With HISS, we obtain for a film, in (100) orientation, of CoPt₂Ni (approximately 9 Å in thickness, {110}-oriented in the parent tetragonal frame, ruthenium in place of the outermost platinum) (remark: doubtful) a work function of 4.54 eV.
Calculations on the (110) La₂RhSn₄ surface (No. 38) (slab thickness = 8.1 Å) with vdW-DF3-opt1 yield a work function of 3.72 eV.
Calculations on the (001) Au₄Ag₃ surface (No. 71) (slab thickness = 10.0 Å) with DFT (LDA) yield a work function of 5.24 eV.
With TASK, we obtain for the (010) Nb₃Pd surface (No. 65) (slab thickness = 8.7 Å) a work function of 3.90 eV.
With DFT-PBEsol, we obtain for a film, in (001) orientation, of CaCo₄Sn₆ (with a thickness of about 9 Å, orientation given in the ordered crystal's own axes) a work function of 4.61 eV.
Calculations on the (110) Y₅NiSe₄ surface (No. 87) (slab thickness = 12.6 Å) with DFT (r2SCAN) yield a work function of 3.12 eV.
With DFT-PBEsol, we obtain for a (110) film of Sr5MgIn4 (about 9 Å thick, with Hg for the outermost In) a work function of 2.85 eV.
Calculations on the (100) Ba₂CuO₃ surface (No. 71) (slab thickness = 9.4 Å) with r2SCAN+rVV10 yield a work function of 2.85 eV.
With DFT (r2SCAN), we obtain for the (100) CeRuSi₃ surface (No. 107) (slab thickness = 6.2 Å) a work function of 4.10 eV.
Calculations on the (100) W₈Ru surface (No. 139) (slab thickness = 9.4 Å) with hybrid DFT (HSE06) yield a work function of 4.16 eV.
With DFT-PBEsol, we obtain for the (11-20) surface of NiCo2Ge2 (P-6m2) (7.7 Å film) (remark: not the ground state) a work function of 4.91 eV.
Calculations on the (010) In₂MnZr₂S₆ surface (No. 12) (slab thickness = 16.3 Å) with DFT-PBEsol (remark: not the ground state; doubtful) yield a work function of 4.76 eV.
With hybrid DFT (HSE06), we obtain for the (110) BaZn₂ surface (No. 74) (slab thickness = 10.5 Å) a work function of 2.70 eV.
Calculations on the (110) MgIrRhAl surface (No. 216) (slab thickness = 8.5 Å) with DFT (LDA) yield a work function of 4.77 eV.
Calculations on the (110) Pd₄AuZn₅ surface (No. 123) (slab thickness = 4.1 Å) with DFT-PBEsol yield a work function of 4.68 eV.
With HISS, we obtain for the (100) VPd₂ surface (No. 71) (slab thickness = 12.1 Å) a work function of 4.20 eV.
Calculations on the (110) Ti₂Nb₂CN₃ surface (No. 99) (slab thickness = 10.8 Å) with DFT (r2SCAN) yield a work function of 3.13 eV.
Calculations on a film, in (110) orientation, of ScNi (t ≈ 9 Å, outermost Ni atoms replaced with Cu) with DFT (LDA) yield a work function of 3.62 eV.
With DFT-PBEsol, we obtain for the (10-10) Ti₆CoSe₂ surface (No. 189) (slab thickness = 11.9 Å) a work function of 3.74 eV.
Calculations on the (100) BaIr₂Sn₂ surface (No. 139) (slab thickness = 8.9 Å) with DFT-PBEsol yield a work function of 3.76 eV.
Calculations on the (101) HfNb₂N surface (No. 129) (slab thickness = 9.3 Å) with hybrid DFT (HSE06) yield a work function of 3.83 eV.
Calculations on the (110) Au₈Sb surface (No. 139) (slab thickness = 12.6 Å) with hybrid DFT (HSE06) yield a work function of 4.86 eV.
With hybrid DFT (HSE06), we obtain for a film, in (110) orientation, of Y₅RuCu₄ (ca. 7 Å thick) a work function of 3.33 eV.
Calculations on the (110) W₂Pt₃Pd surface (No. 25) (slab thickness = 4.5 Å) with hybrid DFT (HSE06) yield a work function of 5.11 eV.
Calculations on the (101) surface of TaIr4Al5 (P4/mmm) (8.7 Å film) with r2SCAN+SOC yield a work function of 4.18 eV.
With WC, we obtain for the (0001) Co₂GaGe₂ surface (No. 164) (slab thickness = 18.9 Å) a work function of 4.72 eV.
With HSE12, we obtain for the (101) La₅Zn₄Al surface (No. 123) (slab thickness = 10.9 Å) a work function of 3.06 eV.
Calculations on a (101) film of Mg2Pt4Pd2B (about 9 Å thick ({111} on the underlying cubic axes), with Hg for the outermost Mg) with BEEF-vdW yield a work function of 5.29 eV.
With DFT (r2SCAN), we obtain for the (110) VNi₂Zn surface (No. 123) (slab thickness = 3.6 Å) a work function of 4.46 eV.
Calculations on the (010) surface of Ag5Cu (Cm) (5.6 Å film) with hybrid DFT (HSE06) yield a work function of 4.03 eV.
Calculations on the (110) Cr₃CAs surface (No. 63) (slab thickness = 8.4 Å) with DFT (r2SCAN) (remark: not the ground state; doubtful) yield a work function of 4.09 eV.
With r2SCAN+SOC, we obtain for the (100) Ta₃Al₂ surface (No. 127) (slab thickness = 10.4 Å) a work function of 4.31 eV.